With HSE06, we obtain for the (010) face of Ni3Pd2GeSi3 (Amm2) (10.7 Å slab) (remark: doubtful: it includes the strain energy of another functional's geometry) a surface energy of 1.4 J/m².
With HSE06, we obtain for Sn substituting for Ga in Ti2ZnGa (P4/mmm) (1 in 8) a density of states within about 0.4 eV of the Fermi level of 0.609 states/eV per atom.
Calculations on a neutral O-site vacancy (VO) (site 3 of 4) in Zn2Cd3Mg3O8 (C2/m) (simulation box of 32 atoms) with HISS yield a theoretical widest gap near the Fermi level of 2.106 eV and a theoretical gap between filled and empty levels of 2.106 eV.
With r2SCAN+D3(BJ), we obtain for Ta on the Mo site (TaMo) in Mo2Nb2O11 (R-3m) (sublattice concentration 1/4) a lattice constant a of 5.655 Å, a lattice constant c of 25.17 Å, a mean distance from the doped site to its 4 nearest neighbours of 1.842 Å and a change in volume per atom of 0.743 %.
With HSE06, we obtain for a sheet of RhClI2 a lattice constant a of 6.729 Å, a lattice constant b of 11.17 Å and a height between the outermost atoms of 2.977 Å.
Calculations on a 2D slab of VMoSeTe3 (C2/m) (thickness of 4 layers) with LDA yield a work function of 5.1 eV.
With EV93, we obtain for the (001) face of GaPd8Te2 (P-1) (12.7 Å slab) a theoretical band gap of 0.0 eV.
With PBEsol, we obtain for GaAl5Si6P6 (Cm) a volume of 20 Å³ per atom.
Calculations on a neutral V interstitial in MgSc2VO6 (P1) (30-atom cell) with optPBE-vdW (remark: doubtful) yield a theoretical widest gap near the Fermi level of 1.612 eV.
Calculations on the (110) face of In2Sc3Mg (P4/mmm) (7.5 Å slab) with r²SCAN yield a work function of 4.0 eV.
With HSE06, we obtain for Ta on the Zr site (TaZr) in ZrSrGeO5 (C2/c) (sublattice concentration 1/4) a theoretical widest gap near the Fermi level of 5.191 eV and a theoretical gap between filled and empty levels of 0.000 eV.
With rVV10, we obtain for Li2IrBr6 (P-31m) an energy of formation of -1.1 eV per atom.
With r²SCAN, we obtain for Pb on the Sr site (PbSr) in MnSrBaO4 (I4mm) (sublattice concentration 1/4) a substitution energy of 4.1 eV.
With r2SCAN+D3(BJ)-ATM, we obtain for the (001) surface of Ti2NbPd8 (C2/m) (18.0 Å film) a surface energy of 2.2 J/m².
Calculations on GaZn2AlNi3 (C2/m) with MACE-MPA-0 (machine-learned potential) yield an energy of formation of -0.3 eV per atom.
With PBEsol, we obtain for the (111) face of Fe3Ge (Pm-3m) (6.2 Å slab) a work function of 4.9 eV.
With MACE-MPA-0 (machine-learned potential), we obtain for AuSrP (I4_1md) an elastic constant C44 of 24.62 GPa, a Poisson's ratio (Hill average) of 0.294, a longitudinal speed of sound in a polycrystal of 3.705 km/s, a transverse speed of sound in a polycrystal of 2.002 km/s and an elastic Debye temperature of 232.0 K.
With PBEsol, we obtain for the (001) face of ZnCu6Au5 (Immm) (5.9 Å slab) a theoretical band gap of 0.0 eV.
Calculations on Mo on the W site (MoW) in WSi2O6 (C2/c) (sublattice concentration 1/4) with PBEsol yield a density of states within about 0.4 eV of the Fermi level of 0.124 states/eV per atom.
With PBEsol, we obtain for a neutral Nb-site vacancy (VNb) (14-fold site) in MnNb8 (I4/mmm) (27-atom supercell, Mn-rich conditions) a defect formation energy of 3.4 eV.
With rVV10, we obtain for ZnSn3O4 (Amm2) a lowest optical phonon at the zone centre (negative if imaginary) of 29.96 cm⁻¹.
Calculations on the (001) face of strontium polonide (Fm-3m) (13.5 Å slab) with r2SCAN+SOC yield an ionization potential of 3.9 eV.
With PET-OMat-S (machine-learned potential), we obtain for GaNi3B (R-3m) a volume of 11 Å³ per atom.
With r2SCAN+D4, we obtain for Ba2Li2PSb (P-6m2) a mean electron mass of 0.40 electron masses.